Calculated properties

We ran DFT-HSE06 on SrPbCu2Sb2 (P-3m1) and found that its theoretical E_gap is 0.00 eV.

When orthorhombic TlAgSe (Pnma) is calculated with DFT-PBEsol, the lowest Γ-point phonon frequency excluding acoustic modes (imaginary reported as negative) is 23.28 cm^-1.

When orthorhombic AlZrSb2 (Amm2) is calculated with SCAN, the theoretical E_gap is 0.00 eV.

We ran r²SCAN+D4 on tetragonal CdMgAt4 (I4_1/a) and found that its enthalpy of mixing ΔH_mix from the P42/nmc end members MgAt2 and CdAt2 is 0.449 meV per atom.

When monoclinic K2H2S (C2/c) is calculated with DFT (LDA), the theoretical E_gap is 3.70 eV.

When trigonal Zn2Pb2S3Te (P3m1) is calculated with PBE0, the theoretical E_gap is 1.70 eV.

When tetragonal SnAgMg6 (P4/mmm) is calculated with TPSS (remark: doubtful), the density of states N(E) averaged over approximately EF ± 0.2 eV is 0.353 states/eV per atom.

We ran r²SCAN+D3(BJ) on trigonal Sn2TiS5Se (P3m1) (remark: without LO-TO splitting) and found that its highest Γ-point phonon frequency is 373 cm^-1.

We ran DFT-r2SCAN on orthorhombic ZrBiCuS4 (Imma) (pressure: 0.5 GPa) and found that its lattice constant a is 7.508 angstrom, its cell parameter along the b axis is 7.585 angstrom, its lattice constant c is 10.90 angstrom, its D_calc is 5.266 g cm⁻³, its avg. NN distance rNN is 2.430 angstrom and its distance from zirconium to the closest atom in its first coordination shell is 2.560 angstrom.

When tetragonal ZnPb3Se4 (P4/mmm) is calculated with GFN1-xTB (tight binding), the C44 is 15.60 GPa, the polycrystalline Poisson's ratio ν (Hill average) is 0.312, the isotropic aggregate VP is 3.868 km s⁻¹, the transverse acoustic velocity vT in polycrystalline form is 2.023 km s⁻¹ and the elastic Debye temperature θD is 229.6 K.

We ran SevenNet-0+D3(BJ) (machine-learned potential) on trigonal HfScSbO6 (P312) (remark: without LO-TO splitting) and found that its highest Γ-point phonon frequency is 650 cm^-1.

We ran DFT-r2SCAN on tetragonal CdCN2 (I-42d) (remark: without LO-TO splitting) and found that its highest Γ-point phonon frequency is 2076 cm^-1.

When Heusler InPd2Mn (biaxial ε∥ = -1.5%, (001) plane) is calculated with DFT-r2SCAN, the D_calc is 9.834 g cm⁻³, the avg. NN distance rNN is 2.759 angstrom, the distance from palladium to the closest atom in its first coordination shell is 2.759 angstrom, the d_max from Pd to its first coordination shell is 2.759 angstrom and the (001) out-of-plane strain is 2.756 %.

We ran PET-MAD-S 1.6 (machine-learned potential) on tetragonal ZnAgAu2 (P4/mmm) (pressure: 9 GPa) and found that its lowest Γ-point phonon frequency excluding acoustic modes (imaginary reported as negative) is 69.94 cm^-1.

When orthorhombic HfZn2O4 (Cmmm) is calculated with DFT-r2SCAN (remark: doubtful: two programs disagree under PBEsol; without LO-TO splitting), the highest Γ-point phonon frequency is 692 cm^-1.

We ran HISS on rhombohedral BiSb3S2Te4 (R3m) and found that its theoretical E_gap is 0.97 eV.

When GaAs (biaxial ε∥ = +1%, (110) plane) is calculated with DFT-PBEsol, the energy difference ΔE with respect to the unstrained lattice is 2.065 meV per atom and the average in-plane stress (σxx + σyy)/2 (tensile > 0) is 1.467 GPa.

We ran SOGGA on tetragonal In5As4Sb (I-4m2) (+1.6% [001] uniaxial strain) and found that its cell volume per atom is 29.3 Å³ per atom.

When Z-phase CrTaN (biaxial ε∥ = +1%, (100) plane) is calculated with DFT-HSE06, the theoretical E_gap is 0.00 eV.

When orthorhombic Pt3Cu (Pmmm) is calculated with DFT-HSE06, the theoretical E_gap is 0.00 eV.

We ran DFT-HSE06 on hexagonal NiFeAs (P-62m) (remark: not the ground state) and found that its magnetic moment is 1.00 Bohr magnetons per atom.

When FeC2N2S2 (C2/m) (+0.75% uniaxial strain along [100]) is calculated with r²SCAN+rVV10 (remark: not the ground state), the lowest Γ-point phonon frequency excluding acoustic modes (imaginary reported as negative) is 125.5 cm^-1.

We ran PET-OMat-S (machine-learned potential) on rhombohedral B7N6As (R3m) (remark: doubtful: the cell is unstable against strain in DFT) and found that its bulk modulus K is 139 GPa.

When orthorhombic Ga3InP3As (Amm2) (-1% [001] uniaxial strain) is calculated with MS-B86bl, the applied uniaxial stress (σ > 0 for tension) is -0.908 GPa.